PET-MAD-S 1.6 (machine-learned potential) run on InSc4N5 (space group I4/m) finished: compression modulus = 187 GPa
TPSS run on Rb4IrO4 (space group C2/m) finished: largest atomic spin magnetic moment = 0.487 μB
PBEsol run on FeNiB2 (space group Amm2) finished: density = 7.240 g/cm3, average nearest-neighbor distance ⟨dNN⟩ = 1.952 Å, length of lattice vector a = 2.990 Å, b = 2.868 Å, c = 7.283 Å, average Ni-site bond length (7 nearest neighbors) = 2.124 Å
SevenNet-0 (machine-learned potential) run on AgNi₃Al₄ (space group P4/mmm) finished: compression modulus = 143 GPa